Calculated properties

formula; space group; method; result
rhombohedral ZrTaCoNi₃; #160; PBEsol; "density 10.88 g/cm^3; ⟨dNN⟩ 2.517 Å; unit cell dimension a 4.771 Å; lattice parameter c 11.78 Å; average bond length from Co to its 6 closest atoms 2.398 Å; average bond length from Ni to its 6 closest atoms 2.390 Å"
orthorhombic SbAs₃Se₆; #26; HSE06+D3; "density 5.338 g/cm^3; ⟨dNN⟩ 2.455 Å; unit cell dimension a 3.753 Å; lattice parameter b 11.12 Å; lattice parameter c 12.22 Å; average bond length from Sb to its 3 closest atoms 2.708 Å"
Sr3CaAu8Al4; Imm2; r²SCAN; "density 8.932 g/cm^3; ⟨dNN⟩ 2.795 Å; unit cell dimension a 4.468 Å; lattice parameter b 21.31 Å; lattice parameter c 7.758 Å; average bond length from Ca to its 8 closest atoms 3.235 Å"
TaNbW2Mo4; P2/m; r²SCAN; "density 13.14 g/cm^3; ⟨dNN⟩ 2.753 Å; unit cell dimension a 2.767 Å; lattice parameter b 8.982 Å; lattice parameter c 5.295 Å; interaxial angle β in the conventional cell 99.85 degrees"
monoclinic MgAl₂Se₂S₂; #5; HSE06; "density 3.027 g/cm^3; ⟨dNN⟩ 2.333 Å; unit cell dimension a 12.77 Å; lattice parameter b 5.281 Å; lattice parameter c 5.332 Å; interaxial angle β in the conventional cell 113.6 degrees"
Hf3InP; Cmcm; r²SCAN; "density 10.92 g/cm^3; ⟨dNN⟩ 2.590 Å; unit cell dimension a 3.590 Å; lattice parameter b 11.86 Å; lattice parameter c 9.735 Å; average bond length from In to its 8 closest atoms 3.032 Å"
trigonal BiSb₃Si₆S₁₈; #143; HSE06; "density 2.865 g/cm^3; ⟨dNN⟩ 2.172 Å; unit cell dimension a 8.463 Å; lattice parameter c 12.34 Å; average bond length from Bi to its 3 closest atoms 2.576 Å; average bond length from Sb to its 3 closest atoms 2.466 Å"
orthorhombic Ta₆Mo₂W₃Co; #71; r²SCAN; "density 15.99 g/cm^3; ⟨dNN⟩ 2.756 Å; unit cell dimension a 4.525 Å; lattice parameter b 6.389 Å; lattice parameter c 13.56 Å; average bond length from Mo to its 8 closest atoms 2.771 Å"
orthorhombic Fe₆Co₅NiPt₂; #38; PBEsol; "density 11.03 g/cm^3; ⟨dNN⟩ 2.430 Å; unit cell dimension a 3.943 Å; lattice parameter b 3.943 Å; lattice parameter c 20.89 Å; average bond length from Co to its 8 closest atoms 2.458 Å"
tetragonal Co₃RuCu₂Al₆; #107; r²SCAN; "density 6.448 g/cm^3; ⟨dNN⟩ 2.486 Å; unit cell dimension a 4.065 Å; lattice parameter c 17.67 Å; average bond length from Ru to its 14 closest atoms 2.668 Å; average bond length from Co to its 14 closest atoms 2.657 Å"
orthorhombic Y₃Rh₂ZnAu₂; #40; r²SCAN; "density 9.399 g/cm^3; ⟨dNN⟩ 2.734 Å; unit cell dimension a 7.498 Å; lattice parameter b 12.27 Å; lattice parameter c 7.161 Å; average bond length from Au to its 10 closest atoms 3.037 Å"
monoclinic SnGeHf₂Br₁₂; #12; r2SCAN+rVV10; "density 4.969 g/cm^3; ⟨dNN⟩ 2.634 Å; unit cell dimension a 13.20 Å; lattice parameter b 11.48 Å; lattice parameter c 6.798 Å; interaxial angle β in the conventional cell 101.9 degrees"